DFT results

MgCd2Hg3O6 in Cm was studied in PBEsol, where its formation enthalpy equals -0.9 eV atom⁻¹.
Within r²SCAN, Ag1 Cl6 Cs1 K1 Sb1 in #216 is found to have a formation enthalpy of -1.5 eV atom⁻¹.
In6P4AsSb in Cm was studied in PET-OMAD-S (machine-learned potential), where its formation enthalpy equals -0.2 eV atom⁻¹.
MgInGaO4 in Imma was studied in PBEsol (remark: doubtful: it includes the strain energy of another functional's geometry), where its formation enthalpy equals -2.1 eV atom⁻¹.
A sheet of HfTiS2Se2 in Pm (1 layer) was studied in LDA (remark: doubtful: it includes the strain energy of another functional's geometry), where its formation enthalpy equals -1.3 eV atom⁻¹.
Co1 Ru1 Sb2 Si2 in #160 was studied in SevenNet-l3i5 (machine-learned potential), where its formation enthalpy equals -0.3 eV atom⁻¹.
I2 O6 Zn1 in #143 was studied in PBE+D3(BJ), where its formation enthalpy equals -0.7 eV atom⁻¹.
Within PBEsol, Au1 Pd1 Sn8 in #21 is found to have a formation enthalpy of -0.2 eV atom⁻¹.